| compound | space group | method | remark | ΔHf [eV/atom] |
|---|---|---|---|---|
| In2 Se1 Ti6 | Fm-3m, cubic | r2SCAN+SOC | - | -0.41 |
| Ge2 Pt1 Zr2 | C2/m, monoclinic | r²SCAN | - | -0.95 |
| La2InGaO6 | P21/c | r²SCAN | - | -2.92 |
| tin ditelluride (SnTe2) | P-3m1, trigonal | LDA | doubtful: it includes the strain energy of another functional's geometry | -0.13 |
| S2 Se1 Te3 Zn6 | P1, triclinic | vdW-DF-cx | doubtful: it includes the strain energy of another functional's geometry | -0.53 |
| Mo1 O6 W3 | R3, rhombohedral | GGA-PBEsol | - | -1.70 |
| As2 Ca2 Ra1 | P-3m1, trigonal | MS0 | doubtful: it includes the strain energy of another functional's geometry | -1.21 |
| Al1 In1 Sc1 Te4 | Imma, orthorhombic | BLYP | doubtful: it includes the strain energy of another functional's geometry | -0.67 |
| Ba4AgAuO6 | Cmcm | HSE06 | doubtful: it includes the strain energy of another functional's geometry | -1.88 |
| h-yttrium indate | - | LDA | doubtful: it includes the strain energy of another functional's geometry | -2.87 |
| Ge1 Nb1 Pt1 | Pnma, orthorhombic | rev-vdW-DF2 | doubtful: it includes the strain energy of another functional's geometry | -0.53 |
| Ba1 Cu2 Eu1 Ga4 | Amm2, orthorhombic | GGA-PBEsol | - | -0.39 |